aqueous W-O scission with HF as the etching species (WO₂(OH)-OWO₂OH cluster for WO₃), 6 added explicit waters, c(etchant) = 1 mol/L, via initial addition of the new group to the metal by ωB97M-V/C-PCM//B3LYP-D4 (remark: this method missed its lab check; includes the metal's uptake of water; the metal may hold too few waters; forms with a further bridge, which can be much lower, were left out) => G(product complex) − G(separated reactants) at 25 °C -102.3 kJ/mol
Zn(OH)(H₂O)₂-TeH + Br₂ reaction in water (Zn–Te bond oxidation, cluster model of ZnTe), 3 additional explicit water molecules, 1 M etchant, stepwise oxidation by LC-ωPBE-D3(BJ)/SMD//B3LYP-D4 (remark: this method missed its lab check; a structure keeps a stray imaginary mode; includes the metal's uptake of water; the metal may hold too few waters) => G(product complex) − G(separated reactants) at 25 °C -199.9 kJ/mol
the aqueous cleavage of the Si-Si bond of Si(OH)3-SiF3 (a cluster model of silicon) by HF2⁻, 3 further explicit waters, etchant at 1 mol/L, associative path by ωB97M-V/C-PCM//B3LYP-D4 (remark: this method missed its lab check) => G(product complex) − G(separated reactants) at 25 °C -117.0 kJ/mol
cleavage of the Si–Si bond in the Si cluster model Si(OH)₃-SiH₂F by aqueous OH⁻, 3 extra explicit H2O, [etchant] = 1 M, associative pathway by ωB97M-V/C-PCM//B3LYP-D4 (remark: this method missed its lab check) => G(product complex) − G(separated reactants) at 25 °C -140.8 kJ/mol
Y silicate Y-O scission by OH⁻ (Y(OH)₂(H₂O)-OSi(OH)₃ cluster, aqueous phase), 3 additional explicit water molecules, 1 M etchant, hydrolysis by PBE0-D3(BJ)/SMD//B3LYP-D4 (remark: this method missed its lab check; includes the metal's uptake of water; the metal may hold too few waters; forms with a further bridge, which can be much lower, were left out) => G(product complex) − G(separated reactants) at 25 °C -42.7 kJ/mol
aqueous In-P scission with HF as the etching species (In(OH)₂(H₂O)-PH₂ cluster for InP), 1 further explicit water, [etchant] = 1 M, path with the metal binding the incoming group first by ωB97M-V/SMD//B3LYP-D4 (remark: this method missed its lab check; includes the metal's uptake of water; the metal may hold too few waters) => G(product complex) − G(separated reactants) at 25 °C 6.1 kJ/mol
OH⁻-mediated scission of the B–N bond in B(NH₂)₂–NHB(NH₂)₂ in water (boron nitride cluster model), 3 extra explicit H2O, [etchant] = 1 M, associative pathway by DLPNO-CCSD(T)/CBS//B3LYP-D4 plus ωB97M-V/SMD solvation (remark: this method missed its lab check) => G(product complex) − G(separated reactants) at 25 °C -0.8 kJ/mol
aqueous-phase silicon–nitrogen bond hydrolysis assisted by NH₃ in silicon nitride modeled as the Si(NH₂)(OH)₂-N(SiH₃)₂ cluster, 3 extra explicit H2O, [etchant] = 1 M, associative pathway by r2SCAN-D4/SMD//B3LYP-D4 (remark: this method missed its lab check) => G(product complex) − G(separated reactants) at 25 °C -35.3 kJ/mol
Si-Si bond cleavage in Si(OH)₃-SiH₂SiH₃ (a cluster model of silicon) by F⁻ in aqueous solution, 3 extra explicit H2O, [etchant] = 1 M, associative pathway by ωB97M-V/C-PCM//B3LYP-D4 (remark: this method missed its lab check) => G(product complex) − G(separated reactants) at 25 °C -85.1 kJ/mol
the aqueous cleavage of the Si-Si bond of Si(OH)3-SiH(SiH3)2 (a cluster model of silicon) by HF2⁻, 3 further explicit waters, etchant at 1 mol/L, associative path by LC-ωPBE-D3(BJ)/SMD//B3LYP-D4 (remark: this method missed its lab check) => G(product complex) − G(separated reactants) at 25 °C -83.1 kJ/mol
Si(OSiH₃)₃-OSiH₃ + 2 HF reaction (aqueous, Si-O cleavage, SiO₂ cluster model), 3 additional explicit water molecules, 1 M preassociated etchant, associative pathway by LC-ωPBE-D3(BJ)/SMD//B3LYP-D4 (remark: this method missed its lab check) => G(product complex) − G(separated reactants) at 25 °C 34.7 kJ/mol
wet-etch step in which water, helped by NH₃, breaks the Si-O bond of Si(OH)₃-OH in aqueous solution, 3 extra explicit H2O, [etchant] = 1 M, associative pathway by LC-ωPBE-D3(BJ)/SMD//B3LYP-D4 (remark: this method missed its lab check) => G(product complex) − G(separated reactants) at 25 °C 27.5 kJ/mol